compound	space group	method	ΔEf [eV atom⁻¹]	experiment
Li4 O16 Ti3 V5	P1, no. 1	r2SCAN+U	-2.74	-
Mg2 Pt1 Sn1 Sr1	I4mm, no. 107	DFT (r2SCAN)	-0.66	-
Ba2 Ga1 P1 Pt6	R3̄m, no. 166	DFT (r2SCAN)	-0.86	-
Bi1 Ga1 O9 Se3	P2₁2₁2₁, no. 19	DFT (r2SCAN)	-1.16	-
Zr4C2As	Cmcm	DFT (r2SCAN)	-1.04	-
Co2Ni3Pt3	Immm	DFT (r2SCAN)	-0.11	-
Nb6CoAs2	P-62m	DFT (r2SCAN)	-0.42	-
C₄H₂N₃S₂	P1̄, no. 2	r2SCAN+rVV10	0.26	-
C2 La5 Si2	Pbam, no. 55	DFT (r2SCAN)	-0.55	-
C₁₈H₁₂O₄S₄	P1̄, no. 2	r2SCAN+rVV10	-0.14	-
Ni(OH)₂ (nickelous hydroxide)	Cm, no. 8	r2SCAN+U	-1.17	Ni(OH)2 (α): formation enthalpy = -529.7 kJ/mol (298 K)
Pd4 Sb1 Zr1	Cmmm, no. 65	DFT (r2SCAN)	-0.65	-